With MACE-MPA-0 (machine-learned potential), we obtain for Zr2ScCo3 (Immm) an atomic volume of 16 Å^3/atom.
Calculations on Au2CdGeSe4 (Amm2) with BEEF-vdW yield an average DOS within approximately ±0.2 eV of the Fermi level of 0.520 states/eV per atom.